Crystal	Space group	Case	Theory	Volume [Å³ per atom]
ordered BaZr0.5Ti0.5O3	P4/mmm, No. 123	uniaxial strain ε = +0.8% along [001]	rigid-ion Morse (force field)	13.8
W4PI	P4mm	-	rev-vdW-DF2	18.2